According to DFT (r2SCAN), ZnO [Pa-3] has a density of 6.24 g cm⁻³, a formation energy with respect to competing phases of 157 meV atom⁻¹ and a cohesive energy of the solid of 3.64 eV/atom. Experiment gives ZnO (P63mc) a density of 5.66 g/cm³ (300 K) and a cohesive energy of 728.18 kJ/mol (standard enthalpy of atomisation at 298 K).
According to r2SCAN+rVV10, triclinic AgNiPS4 [No. 1] has a largest atomic magnetic moment of 1.40 μ_B, a magnetisation μ_0M of 0.00 T, an absolute spin polarisation at the Fermi level of 39 % and a ferromagnetic stabilization energy relative to the lowest competing magnetic order of -42 meV per magnetic atom.
According to DFT (r2SCAN), BeCO3 [R-3c] has a density of 3.21 g cm⁻³, a formation energy with respect to competing phases of 271 meV atom⁻¹ and a cohesive energy of the solid of 5.75 eV/atom.
At the r2SCAN+rVV10 level, RuSnSi2As5 [Pbca] shows a formation energy of -0.14 eV/atom.